Calculated properties

Within Boltzmann equation in r2SCAN, with Te's mass set to 72.6, rhombohedral TeO3 (R-3c) (temperature: 300, grain: 20, mass of: Te, mass: 72.6) is found to have a share of the lattice thermal conductivity that is tunnelling between modes at 300 K by the Boltzmann equation in r2SCAN, with one element's mass changed of 0.75 %, a share of the heat-carrying phonons' scattering that is by four-phonon collisions at 300 K by the Boltzmann equation in r2SCAN, with one element's mass changed of 2.4 %, a free path beyond which half of the heat is carried at 300 K by the Boltzmann equation in r2SCAN, with one element's mass changed of 95.6 nm, a lattice thermal conductivity along a at 300 K by the Boltzmann equation in r2SCAN, with one element's mass changed of 49.17 W/(m K), a lattice thermal conductivity along b at 300 K by the Boltzmann equation in r2SCAN, with one element's mass changed of 49.17 W/(m K) and a lattice thermal conductivity along c at 300 K by the Boltzmann equation in r2SCAN, with one element's mass changed of 76.83 W/(m K). Within Boltzmann equation in r2SCAN+rVV10, with Po's mass set to 127.6, tetragonal Be2PoTe (I-42d) (temperature: 300, mass of: Po, mass: 127.6) is found to have a share of the lattice thermal conductivity that is tunnelling between modes at 300 K by the Boltzmann equation in r2SCAN, with one element's mass changed of 1.44 %, a share of the heat-carrying phonons' scattering that is by four-phonon collisions at 300 K by the Boltzmann equation in r2SCAN, with one element's mass changed of 15.2 %, a free path beyond which half of the heat is carried at 300 K by the Boltzmann equation in r2SCAN, with one element's mass changed of 190.3 nm, a lattice thermal conductivity along a at 300 K by the Boltzmann equation in r2SCAN, with one element's mass changed of 74.40 W/(m K), a lattice thermal conductivity along b at 300 K by the Boltzmann equation in r2SCAN, with one element's mass changed of 74.40 W/(m K) and a lattice thermal conductivity along c at 300 K by the Boltzmann equation in r2SCAN, with one element's mass changed of 65.45 W/(m K). Within Boltzmann equation in r2SCAN, with Sb's mass set to 69.7, monoclinic GaSbO4 (P21/c) (temperature: 300, mass of: Sb, mass: 69.7) is found to have a share of the lattice thermal conductivity that is tunnelling between modes at 300 K by the Boltzmann equation in r2SCAN, with one element's mass changed of 2.10 %, a share of the heat-carrying phonons' scattering that is by four-phonon collisions at 300 K by the Boltzmann equation in r2SCAN, with one element's mass changed of 5.2 %, a free path beyond which half of the heat is carried at 300 K by the Boltzmann equation in r2SCAN, with one element's mass changed of 40.3 nm, a lattice thermal conductivity along a at 300 K by the Boltzmann equation in r2SCAN, with one element's mass changed of 18.77 W/(m K), a lattice thermal conductivity along b at 300 K by the Boltzmann equation in r2SCAN, with one element's mass changed of 15.99 W/(m K) and a lattice thermal conductivity along c at 300 K by the Boltzmann equation in r2SCAN, with one element's mass changed of 20.06 W/(m K). Within Boltzmann equation in r2SCAN, with Mg's mass set to 6, hexagonal MgNi3O7 (magnesium nickel oxide) (P63) (temperature: 300, mass of: Mg, mass: 6.0) is found to have a share of the lattice thermal conductivity that is tunnelling between modes at 300 K by the Boltzmann equation in r2SCAN, with one element's mass changed of 2.19 %, a share of the heat-carrying phonons' scattering that is by four-phonon collisions at 300 K by the Boltzmann equation in r2SCAN, with one element's mass changed of 3.4 %, a free path beyond which half of the heat is carried at 300 K by the Boltzmann equation in r2SCAN, with one element's mass changed of 93.1 nm, a lattice thermal conductivity along a at 300 K by the Boltzmann equation in r2SCAN, with one element's mass changed of 37.60 W/(m K), a lattice thermal conductivity along b at 300 K by the Boltzmann equation in r2SCAN, with one element's mass changed of 37.60 W/(m K) and a lattice thermal conductivity along c at 300 K by the Boltzmann equation in r2SCAN, with one element's mass changed of 6.84 W/(m K). LiNbMoS4 (P2/m) (temperature: 300, mass of: Li, mass: 1.0) was studied in Boltzmann equation in r2SCAN+rVV10, with Li's mass set to 1, where its share of the lattice thermal conductivity that is tunnelling between modes at 300 K by the Boltzmann equation in r2SCAN, with one element's mass changed equals 0.44 %, its share of the heat-carrying phonons' scattering that is by four-phonon collisions at 300 K by the Boltzmann equation in r2SCAN, with one element's mass changed equals 2.4 %, its free path beyond which half of the heat is carried at 300 K by the Boltzmann equation in r2SCAN, with one element's mass changed equals 102.7 nm, its lattice thermal conductivity along a at 300 K by the Boltzmann equation in r2SCAN, with one element's mass changed equals 45.96 W/(m K), its lattice thermal conductivity along b at 300 K by the Boltzmann equation in r2SCAN, with one element's mass changed equals 49.45 W/(m K) and its lattice thermal conductivity along c at 300 K by the Boltzmann equation in r2SCAN, with one element's mass changed equals 4.07 W/(m K). CuAu-I ordered In0.5Ga0.5As (temperature: 300, mass of: Ga, mass: 114.8) was studied in Boltzmann equation in r2SCAN+rVV10, with Ga's mass set to 114.8, where its share of the lattice thermal conductivity that is tunnelling between modes at 300 K by the Boltzmann equation in r2SCAN, with one element's mass changed equals 0.00 %, its share of the heat-carrying phonons' scattering that is by four-phonon collisions at 300 K by the Boltzmann equation in r2SCAN, with one element's mass changed equals 16.0 %, its free path beyond which half of the heat is carried at 300 K by the Boltzmann equation in r2SCAN, with one element's mass changed equals 388.9 nm, its lattice thermal conductivity along a at 300 K by the Boltzmann equation in r2SCAN, with one element's mass changed equals 25.77 W/(m K), its lattice thermal conductivity along b at 300 K by the Boltzmann equation in r2SCAN, with one element's mass changed equals 25.77 W/(m K) and its lattice thermal conductivity along c at 300 K by the Boltzmann equation in r2SCAN, with one element's mass changed equals 24.27 W/(m K). YAl(BO3)2 (R-3) (temperature: 300, mass of: Y, mass: 27.0) was studied in Boltzmann equation in r2SCAN, with Y's mass set to 27, where its share of the lattice thermal conductivity that is tunnelling between modes at 300 K by the Boltzmann equation in r2SCAN, with one element's mass changed equals 2.93 %, its share of the heat-carrying phonons' scattering that is by four-phonon collisions at 300 K by the Boltzmann equation in r2SCAN, with one element's mass changed equals 3.4 %, its free path beyond which half of the heat is carried at 300 K by the Boltzmann equation in r2SCAN, with one element's mass changed equals 38.4 nm, its lattice thermal conductivity along a at 300 K by the Boltzmann equation in r2SCAN, with one element's mass changed equals 17.59 W/(m K), its lattice thermal conductivity along b at 300 K by the Boltzmann equation in r2SCAN, with one element's mass changed equals 17.59 W/(m K) and its lattice thermal conductivity along c at 300 K by the Boltzmann equation in r2SCAN, with one element's mass changed equals 13.61 W/(m K). trigonal LuAlTeO6 (P312) (temperature: 300, mass of: Lu, mass: 87.6) was studied in Boltzmann equation in r2SCAN, with Lu's mass set to 87.6, where its share of the lattice thermal conductivity that is tunnelling between modes at 300 K by the Boltzmann equation in r2SCAN, with one element's mass changed equals 1.15 %, its share of the heat-carrying phonons' scattering that is by four-phonon collisions at 300 K by the Boltzmann equation in r2SCAN, with one element's mass changed equals 2.5 %, its free path beyond which half of the heat is carried at 300 K by the Boltzmann equation in r2SCAN, with one element's mass changed equals 53.7 nm, its lattice thermal conductivity along a at 300 K by the Boltzmann equation in r2SCAN, with one element's mass changed equals 15.26 W/(m K), its lattice thermal conductivity along b at 300 K by the Boltzmann equation in r2SCAN, with one element's mass changed equals 15.26 W/(m K) and its lattice thermal conductivity along c at 300 K by the Boltzmann equation in r2SCAN, with one element's mass changed equals 12.09 W/(m K). Within Boltzmann equation in r2SCAN+rVV10, with Sn's mass set to 75, orthorhombic SnAs2 (tin arsenide) (Pbam) (temperature: 300, mass of: Sn, mass: 75.0) is found to have a share of the lattice thermal conductivity that is tunnelling between modes at 300 K by the Boltzmann equation in r2SCAN, with one element's mass changed of 0.91 %, a share of the heat-carrying phonons' scattering that is by four-phonon collisions at 300 K by the Boltzmann equation in r2SCAN, with one element's mass changed of 9.5 %, a free path beyond which half of the heat is carried at 300 K by the Boltzmann equation in r2SCAN, with one element's mass changed of 47.6 nm, a lattice thermal conductivity along a at 300 K by the Boltzmann equation in r2SCAN, with one element's mass changed of 2.41 W/(m K), a lattice thermal conductivity along b at 300 K by the Boltzmann equation in r2SCAN, with one element's mass changed of 1.06 W/(m K) and a lattice thermal conductivity along c at 300 K by the Boltzmann equation in r2SCAN, with one element's mass changed of 17.94 W/(m K). Within Boltzmann equation in r2SCAN+rVV10, with Zn's mass set to 9, tetragonal ZnBeSe2 (zinc beryllium selenide) (P-4m2) (temperature: 300, mass of: Zn, mass: 9.0) is found to have a share of the lattice thermal conductivity that is tunnelling between modes at 300 K by the Boltzmann equation in r2SCAN, with one element's mass changed of 0.00 %, a share of the heat-carrying phonons' scattering that is by four-phonon collisions at 300 K by the Boltzmann equation in r2SCAN, with one element's mass changed of 10.0 %, a free path beyond which half of the heat is carried at 300 K by the Boltzmann equation in r2SCAN, with one element's mass changed of 109.6 nm, a lattice thermal conductivity along a at 300 K by the Boltzmann equation in r2SCAN, with one element's mass changed of 52.83 W/(m K), a lattice thermal conductivity along b at 300 K by the Boltzmann equation in r2SCAN, with one element's mass changed of 52.83 W/(m K) and a lattice thermal conductivity along c at 300 K by the Boltzmann equation in r2SCAN, with one element's mass changed of 45.20 W/(m K). MgZnO2 (P3m1) (temperature: 300, grain: 20, mass of: Mg, mass: 65.4) was studied in Boltzmann equation in r2SCAN, with Mg's mass set to 65.4, where its share of the lattice thermal conductivity that is tunnelling between modes at 300 K by the Boltzmann equation in r2SCAN, with one element's mass changed equals 0.19 %, its share of the heat-carrying phonons' scattering that is by four-phonon collisions at 300 K by the Boltzmann equation in r2SCAN, with one element's mass changed equals 7.8 %, its free path beyond which half of the heat is carried at 300 K by the Boltzmann equation in r2SCAN, with one element's mass changed equals 102.9 nm, its lattice thermal conductivity along a at 300 K by the Boltzmann equation in r2SCAN, with one element's mass changed equals 49.96 W/(m K), its lattice thermal conductivity along b at 300 K by the Boltzmann equation in r2SCAN, with one element's mass changed equals 49.96 W/(m K) and its lattice thermal conductivity along c at 300 K by the Boltzmann equation in r2SCAN, with one element's mass changed equals 45.78 W/(m K). TlIn3S3 (Pnnm) (temperature: 300, mass of: Tl, mass: 114.8) was studied in Boltzmann equation in r2SCAN+rVV10, with Tl's mass set to 114.8, where its share of the lattice thermal conductivity that is tunnelling between modes at 300 K by the Boltzmann equation in r2SCAN, with one element's mass changed equals 9.75 %, its share of the heat-carrying phonons' scattering that is by four-phonon collisions at 300 K by the Boltzmann equation in r2SCAN, with one element's mass changed equals 11.2 %, its free path beyond which half of the heat is carried at 300 K by the Boltzmann equation in r2SCAN, with one element's mass changed equals 34.6 nm, its lattice thermal conductivity along a at 300 K by the Boltzmann equation in r2SCAN, with one element's mass changed equals 0.79 W/(m K), its lattice thermal conductivity along b at 300 K by the Boltzmann equation in r2SCAN, with one element's mass changed equals 1.19 W/(m K) and its lattice thermal conductivity along c at 300 K by the Boltzmann equation in r2SCAN, with one element's mass changed equals 2.28 W/(m K). Within Boltzmann equation in r2SCAN, with Nb's mass set to 181, rhombohedral ordered Ta0.5Nb1.5O3 (R-3) (temperature: 300, grain: 50, mass of: Nb, mass: 181.0) is found to have a share of the lattice thermal conductivity that is tunnelling between modes at 300 K by the Boltzmann equation in r2SCAN, with one element's mass changed of 1.38 %, a share of the heat-carrying phonons' scattering that is by four-phonon collisions at 300 K by the Boltzmann equation in r2SCAN, with one element's mass changed of 1.5 %, a free path beyond which half of the heat is carried at 300 K by the Boltzmann equation in r2SCAN, with one element's mass changed of 137.7 nm, a lattice thermal conductivity along a at 300 K by the Boltzmann equation in r2SCAN, with one element's mass changed of 13.58 W/(m K), a lattice thermal conductivity along b at 300 K by the Boltzmann equation in r2SCAN, with one element's mass changed of 13.58 W/(m K) and a lattice thermal conductivity along c at 300 K by the Boltzmann equation in r2SCAN, with one element's mass changed of 14.72 W/(m K). orthorhombic ZnAl2GeN4 (Pmn21) (temperature: 300, grain: 20, mass of: Al, mass: 69.7) was studied in Boltzmann equation in r2SCAN, with Al's mass set to 69.7, where its share of the lattice thermal conductivity that is tunnelling between modes at 300 K by the Boltzmann equation in r2SCAN, with one element's mass changed equals 0.21 %, its share of the heat-carrying phonons' scattering that is by four-phonon collisions at 300 K by the Boltzmann equation in r2SCAN, with one element's mass changed equals 3.3 %, its free path beyond which half of the heat is carried at 300 K by the Boltzmann equation in r2SCAN, with one element's mass changed equals 547.2 nm, its lattice thermal conductivity along a at 300 K by the Boltzmann equation in r2SCAN, with one element's mass changed equals 90.66 W/(m K), its lattice thermal conductivity along b at 300 K by the Boltzmann equation in r2SCAN, with one element's mass changed equals 89.39 W/(m K) and its lattice thermal conductivity along c at 300 K by the Boltzmann equation in r2SCAN, with one element's mass changed equals 100.00 W/(m K). Within Boltzmann equation in r2SCAN, with Ga's mass set to 114.8, delafossite CuGaO2 (temperature: 300, mass of: Ga, mass: 114.8) is found to have a share of the lattice thermal conductivity that is tunnelling between modes at 300 K by the Boltzmann equation in r2SCAN, with one element's mass changed of 0.45 %, a share of the heat-carrying phonons' scattering that is by four-phonon collisions at 300 K by the Boltzmann equation in r2SCAN, with one element's mass changed of 14.2 %, a free path beyond which half of the heat is carried at 300 K by the Boltzmann equation in r2SCAN, with one element's mass changed of 155.6 nm, a lattice thermal conductivity along a at 300 K by the Boltzmann equation in r2SCAN, with one element's mass changed of 21.61 W/(m K), a lattice thermal conductivity along b at 300 K by the Boltzmann equation in r2SCAN, with one element's mass changed of 21.61 W/(m K) and a lattice thermal conductivity along c at 300 K by the Boltzmann equation in r2SCAN, with one element's mass changed of 38.72 W/(m K). tetragonal ordered Zr0.5Ti0.5RuIrAl (P-4m2) (temperature: 300, mass of: Ir, mass: 102.9) was studied in Boltzmann equation in r2SCAN, with Ir's mass set to 102.9, where its share of the lattice thermal conductivity that is tunnelling between modes at 300 K by the Boltzmann equation in r2SCAN, with one element's mass changed equals 1.00 %, its share of the heat-carrying phonons' scattering that is by four-phonon collisions at 300 K by the Boltzmann equation in r2SCAN, with one element's mass changed equals 3.0 %, its free path beyond which half of the heat is carried at 300 K by the Boltzmann equation in r2SCAN, with one element's mass changed equals 47.4 nm, its lattice thermal conductivity along a at 300 K by the Boltzmann equation in r2SCAN, with one element's mass changed equals 22.15 W/(m K), its lattice thermal conductivity along b at 300 K by the Boltzmann equation in r2SCAN, with one element's mass changed equals 22.15 W/(m K) and its lattice thermal conductivity along c at 300 K by the Boltzmann equation in r2SCAN, with one element's mass changed equals 22.47 W/(m K). cubic ordered Hg0.25Cd0.75Se (P-43m) (temperature: 300, mass of: Hg, mass: 65.4) was studied in Boltzmann equation in r2SCAN+rVV10, with Hg's mass set to 65.4, where its share of the lattice thermal conductivity that is tunnelling between modes at 300 K by the Boltzmann equation in r2SCAN, with one element's mass changed equals 8.16 %, its share of the heat-carrying phonons' scattering that is by four-phonon collisions at 300 K by the Boltzmann equation in r2SCAN, with one element's mass changed equals 45.4 %, its free path beyond which half of the heat is carried at 300 K by the Boltzmann equation in r2SCAN, with one element's mass changed equals 20.5 nm, its lattice thermal conductivity along a at 300 K by the Boltzmann equation in r2SCAN, with one element's mass changed equals 1.91 W/(m K), its lattice thermal conductivity along b at 300 K by the Boltzmann equation in r2SCAN, with one element's mass changed equals 1.91 W/(m K) and its lattice thermal conductivity along c at 300 K by the Boltzmann equation in r2SCAN, with one element's mass changed equals 1.91 W/(m K). Within Boltzmann equation in r2SCAN, with Ge's mass set to 118.7, tetragonal InGeTaO6 (P42nm) (temperature: 300, mass of: Ge, mass: 118.7) is found to have a share of the lattice thermal conductivity that is tunnelling between modes at 300 K by the Boltzmann equation in r2SCAN, with one element's mass changed of 3.96 %, a share of the heat-carrying phonons' scattering that is by four-phonon collisions at 300 K by the Boltzmann equation in r2SCAN, with one element's mass changed of 3.5 %, a free path beyond which half of the heat is carried at 300 K by the Boltzmann equation in r2SCAN, with one element's mass changed of 53.6 nm, a lattice thermal conductivity along a at 300 K by the Boltzmann equation in r2SCAN, with one element's mass changed of 14.47 W/(m K), a lattice thermal conductivity along b at 300 K by the Boltzmann equation in r2SCAN, with one element's mass changed of 14.47 W/(m K) and a lattice thermal conductivity along c at 300 K by the Boltzmann equation in r2SCAN, with one element's mass changed of 14.34 W/(m K). HfZrO4 (Cmmm) (temperature: 300, grain: 20, mass of: Hf, mass: 118.7) was studied in Boltzmann equation in r2SCAN, with Hf's mass set to 118.7, where its share of the lattice thermal conductivity that is tunnelling between modes at 300 K by the Boltzmann equation in r2SCAN, with one element's mass changed equals 1.64 %, its share of the heat-carrying phonons' scattering that is by four-phonon collisions at 300 K by the Boltzmann equation in r2SCAN, with one element's mass changed equals 5.6 %, its free path beyond which half of the heat is carried at 300 K by the Boltzmann equation in r2SCAN, with one element's mass changed equals 35.7 nm, its lattice thermal conductivity along a at 300 K by the Boltzmann equation in r2SCAN, with one element's mass changed equals 17.15 W/(m K), its lattice thermal conductivity along b at 300 K by the Boltzmann equation in r2SCAN, with one element's mass changed equals 16.74 W/(m K) and its lattice thermal conductivity along c at 300 K by the Boltzmann equation in r2SCAN, with one element's mass changed equals 27.99 W/(m K). Within Boltzmann equation in r2SCAN, with Au's mass set to 107.9, monoclinic CuAuSiTe3 (Cc) (temperature: 300, mass of: Au, mass: 107.9) is found to have a share of the lattice thermal conductivity that is tunnelling between modes at 300 K by the Boltzmann equation in r2SCAN, with one element's mass changed of 12.65 %, a share of the heat-carrying phonons' scattering that is by four-phonon collisions at 300 K by the Boltzmann equation in r2SCAN, with one element's mass changed of 26.0 %, a free path beyond which half of the heat is carried at 300 K by the Boltzmann equation in r2SCAN, with one element's mass changed of 64.4 nm, a lattice thermal conductivity along a at 300 K by the Boltzmann equation in r2SCAN, with one element's mass changed of 0.85 W/(m K), a lattice thermal conductivity along b at 300 K by the Boltzmann equation in r2SCAN, with one element's mass changed of 0.82 W/(m K) and a lattice thermal conductivity along c at 300 K by the Boltzmann equation in r2SCAN, with one element's mass changed of 0.84 W/(m K). Within Boltzmann equation in r2SCAN, with Nd's mass set to 114.8, rhombohedral Nd6WO12 (neodymium tungsten oxide) (R-3) (temperature: 300, mass of: Nd, mass: 114.8) is found to have a share of the lattice thermal conductivity that is tunnelling between modes at 300 K by the Boltzmann equation in r2SCAN, with one element's mass changed of 11.23 %, a share of the heat-carrying phonons' scattering that is by four-phonon collisions at 300 K by the Boltzmann equation in r2SCAN, with one element's mass changed of 6.4 %, a free path beyond which half of the heat is carried at 300 K by the Boltzmann equation in r2SCAN, with one element's mass changed of 37.3 nm, a lattice thermal conductivity along a at 300 K by the Boltzmann equation in r2SCAN, with one element's mass changed of 3.73 W/(m K), a lattice thermal conductivity along b at 300 K by the Boltzmann equation in r2SCAN, with one element's mass changed of 3.73 W/(m K) and a lattice thermal conductivity along c at 300 K by the Boltzmann equation in r2SCAN, with one element's mass changed of 4.85 W/(m K). TaBO4 (I41/amd) (temperature: 300, mass of: B, mass: 28.1) was studied in Boltzmann equation in r2SCAN, with B's mass set to 28.1, where its share of the lattice thermal conductivity that is tunnelling between modes at 300 K by the Boltzmann equation in r2SCAN, with one element's mass changed equals 1.02 %, its share of the heat-carrying phonons' scattering that is by four-phonon collisions at 300 K by the Boltzmann equation in r2SCAN, with one element's mass changed equals 2.0 %, its free path beyond which half of the heat is carried at 300 K by the Boltzmann equation in r2SCAN, with one element's mass changed equals 171.6 nm, its lattice thermal conductivity along a at 300 K by the Boltzmann equation in r2SCAN, with one element's mass changed equals 37.52 W/(m K), its lattice thermal conductivity along b at 300 K by the Boltzmann equation in r2SCAN, with one element's mass changed equals 37.52 W/(m K) and its lattice thermal conductivity along c at 300 K by the Boltzmann equation in r2SCAN, with one element's mass changed equals 44.61 W/(m K). tetragonal AuInSiTe4 (I-4) (temperature: 300, mass of: Au, mass: 107.9) was studied in Boltzmann equation in r2SCAN, with Au's mass set to 107.9, where its share of the lattice thermal conductivity that is tunnelling between modes at 300 K by the Boltzmann equation in r2SCAN, with one element's mass changed equals 5.28 %, its share of the heat-carrying phonons' scattering that is by four-phonon collisions at 300 K by the Boltzmann equation in r2SCAN, with one element's mass changed equals 17.3 %, its free path beyond which half of the heat is carried at 300 K by the Boltzmann equation in r2SCAN, with one element's mass changed equals 65.8 nm, its lattice thermal conductivity along a at 300 K by the Boltzmann equation in r2SCAN, with one element's mass changed equals 1.38 W/(m K), its lattice thermal conductivity along b at 300 K by the Boltzmann equation in r2SCAN, with one element's mass changed equals 1.38 W/(m K) and its lattice thermal conductivity along c at 300 K by the Boltzmann equation in r2SCAN, with one element's mass changed equals 1.09 W/(m K). Within Boltzmann equation in r2SCAN+rVV10, with Al's mass set to 114.8, hexagonal AlTe (aluminum telluride) (P63/mmc) (temperature: 300, mass of: Al, mass: 114.8) is found to have a share of the lattice thermal conductivity that is tunnelling between modes at 300 K by the Boltzmann equation in r2SCAN, with one element's mass changed of 0.24 %, a share of the heat-carrying phonons' scattering that is by four-phonon collisions at 300 K by the Boltzmann equation in r2SCAN, with one element's mass changed of 13.5 %, a free path beyond which half of the heat is carried at 300 K by the Boltzmann equation in r2SCAN, with one element's mass changed of 136.0 nm, a lattice thermal conductivity along a at 300 K by the Boltzmann equation in r2SCAN, with one element's mass changed of 14.32 W/(m K), a lattice thermal conductivity along b at 300 K by the Boltzmann equation in r2SCAN, with one element's mass changed of 14.32 W/(m K) and a lattice thermal conductivity along c at 300 K by the Boltzmann equation in r2SCAN, with one element's mass changed of 1.43 W/(m K). Within Boltzmann equation in r2SCAN, with Y's mass set to 45, hexagonal Y2Sc4O9 (yttrium scandium oxide) (P63cm) (temperature: 300, mass of: Y, mass: 45.0) is found to have a share of the lattice thermal conductivity that is tunnelling between modes at 300 K by the Boltzmann equation in r2SCAN, with one element's mass changed of 10.66 %, a share of the heat-carrying phonons' scattering that is by four-phonon collisions at 300 K by the Boltzmann equation in r2SCAN, with one element's mass changed of 6.7 %, a free path beyond which half of the heat is carried at 300 K by the Boltzmann equation in r2SCAN, with one element's mass changed of 32.3 nm, a lattice thermal conductivity along a at 300 K by the Boltzmann equation in r2SCAN, with one element's mass changed of 8.75 W/(m K), a lattice thermal conductivity along b at 300 K by the Boltzmann equation in r2SCAN, with one element's mass changed of 8.75 W/(m K) and a lattice thermal conductivity along c at 300 K by the Boltzmann equation in r2SCAN, with one element's mass changed of 7.70 W/(m K). Within Boltzmann equation in r2SCAN+rVV10, with Be's mass set to 65.4, tetragonal Be2SiAs2Te (I-4m2) (temperature: 300, mass of: Be, mass: 65.4) is found to have a share of the lattice thermal conductivity that is tunnelling between modes at 300 K by the Boltzmann equation in r2SCAN, with one element's mass changed of 0.20 %, a share of the heat-carrying phonons' scattering that is by four-phonon collisions at 300 K by the Boltzmann equation in r2SCAN, with one element's mass changed of 6.9 %, a free path beyond which half of the heat is carried at 300 K by the Boltzmann equation in r2SCAN, with one element's mass changed of 148.2 nm, a lattice thermal conductivity along a at 300 K by the Boltzmann equation in r2SCAN, with one element's mass changed of 36.97 W/(m K), a lattice thermal conductivity along b at 300 K by the Boltzmann equation in r2SCAN, with one element's mass changed of 36.97 W/(m K) and a lattice thermal conductivity along c at 300 K by the Boltzmann equation in r2SCAN, with one element's mass changed of 20.86 W/(m K). Within Boltzmann equation in r2SCAN, with Al's mass set to 9, andalusite (Al2SiO5) (temperature: 300, grain: 20, mass of: Al, mass: 9.0) is found to have a share of the lattice thermal conductivity that is tunnelling between modes at 300 K by the Boltzmann equation in r2SCAN, with one element's mass changed of 5.68 %, a share of the heat-carrying phonons' scattering that is by four-phonon collisions at 300 K by the Boltzmann equation in r2SCAN, with one element's mass changed of 5.7 %, a free path beyond which half of the heat is carried at 300 K by the Boltzmann equation in r2SCAN, with one element's mass changed of 42.1 nm, a lattice thermal conductivity along a at 300 K by the Boltzmann equation in r2SCAN, with one element's mass changed of 8.42 W/(m K), a lattice thermal conductivity along b at 300 K by the Boltzmann equation in r2SCAN, with one element's mass changed of 15.55 W/(m K) and a lattice thermal conductivity along c at 300 K by the Boltzmann equation in r2SCAN, with one element's mass changed of 16.31 W/(m K). triclinic NaAlSn4Ge (sodium aluminum tin germanide) (P1) (temperature: 300, mass of: Na, mass: 39.0) was studied in Boltzmann equation in r2SCAN+rVV10, with Na's mass set to 39, where its share of the lattice thermal conductivity that is tunnelling between modes at 300 K by the Boltzmann equation in r2SCAN, with one element's mass changed equals 3.52 %, its share of the heat-carrying phonons' scattering that is by four-phonon collisions at 300 K by the Boltzmann equation in r2SCAN, with one element's mass changed equals 12.8 %, its free path beyond which half of the heat is carried at 300 K by the Boltzmann equation in r2SCAN, with one element's mass changed equals 63.9 nm, its lattice thermal conductivity along a at 300 K by the Boltzmann equation in r2SCAN, with one element's mass changed equals 1.58 W/(m K), its lattice thermal conductivity along b at 300 K by the Boltzmann equation in r2SCAN, with one element's mass changed equals 1.90 W/(m K) and its lattice thermal conductivity along c at 300 K by the Boltzmann equation in r2SCAN, with one element's mass changed equals 1.84 W/(m K). Within Boltzmann equation in r2SCAN+D4, with As's mass set to 30, Ge2Si4As (P-3m1) (temperature: 300, mass of: As, mass: 30.0) is found to have a share of the lattice thermal conductivity that is tunnelling between modes at 300 K by the Boltzmann equation in r2SCAN, with one element's mass changed of 0.34 %, a share of the heat-carrying phonons' scattering that is by four-phonon collisions at 300 K by the Boltzmann equation in r2SCAN, with one element's mass changed of 6.1 %, a free path beyond which half of the heat is carried at 300 K by the Boltzmann equation in r2SCAN, with one element's mass changed of 141.8 nm, a lattice thermal conductivity along a at 300 K by the Boltzmann equation in r2SCAN, with one element's mass changed of 55.75 W/(m K), a lattice thermal conductivity along b at 300 K by the Boltzmann equation in r2SCAN, with one element's mass changed of 55.75 W/(m K) and a lattice thermal conductivity along c at 300 K by the Boltzmann equation in r2SCAN, with one element's mass changed of 4.09 W/(m K). NiAs-type MgSe (P63/mmc) (temperature: 300, mass of: Mg, mass: 50.9) was studied in Boltzmann equation in r2SCAN, with Mg's mass set to 50.9, where its share of the lattice thermal conductivity that is tunnelling between modes at 300 K by the Boltzmann equation in r2SCAN, with one element's mass changed equals 4.65 %, its share of the heat-carrying phonons' scattering that is by four-phonon collisions at 300 K by the Boltzmann equation in r2SCAN, with one element's mass changed equals 15.2 %, its free path beyond which half of the heat is carried at 300 K by the Boltzmann equation in r2SCAN, with one element's mass changed equals 9.5 nm, its lattice thermal conductivity along a at 300 K by the Boltzmann equation in r2SCAN, with one element's mass changed equals 3.76 W/(m K), its lattice thermal conductivity along b at 300 K by the Boltzmann equation in r2SCAN, with one element's mass changed equals 3.76 W/(m K) and its lattice thermal conductivity along c at 300 K by the Boltzmann equation in r2SCAN, with one element's mass changed equals 5.07 W/(m K). Within Boltzmann equation in r2SCAN, with Li's mass set to 9.6, LiCuTe (F-43m) (temperature: 300, mass of: Li, mass: 9.6) is found to have a share of the lattice thermal conductivity that is tunnelling between modes at 300 K by the Boltzmann equation in r2SCAN, with one element's mass changed of 2.59 %, a share of the heat-carrying phonons' scattering that is by four-phonon collisions at 300 K by the Boltzmann equation in r2SCAN, with one element's mass changed of 15.7 %, a free path beyond which half of the heat is carried at 300 K by the Boltzmann equation in r2SCAN, with one element's mass changed of 17.9 nm, a lattice thermal conductivity along a at 300 K by the Boltzmann equation in r2SCAN, with one element's mass changed of 4.43 W/(m K), a lattice thermal conductivity along b at 300 K by the Boltzmann equation in r2SCAN, with one element's mass changed of 4.43 W/(m K) and a lattice thermal conductivity along c at 300 K by the Boltzmann equation in r2SCAN, with one element's mass changed of 4.43 W/(m K). Within Boltzmann equation in r2SCAN, with Be's mass set to 183.8, tetragonal Li2BeSiO4 (I-4) (temperature: 300, mass of: Be, mass: 183.8) is found to have a share of the lattice thermal conductivity that is tunnelling between modes at 300 K by the Boltzmann equation in r2SCAN, with one element's mass changed of 1.55 %, a share of the heat-carrying phonons' scattering that is by four-phonon collisions at 300 K by the Boltzmann equation in r2SCAN, with one element's mass changed of 2.8 %, a free path beyond which half of the heat is carried at 300 K by the Boltzmann equation in r2SCAN, with one element's mass changed of 120.7 nm, a lattice thermal conductivity along a at 300 K by the Boltzmann equation in r2SCAN, with one element's mass changed of 16.70 W/(m K), a lattice thermal conductivity along b at 300 K by the Boltzmann equation in r2SCAN, with one element's mass changed of 16.70 W/(m K) and a lattice thermal conductivity along c at 300 K by the Boltzmann equation in r2SCAN, with one element's mass changed of 20.42 W/(m K).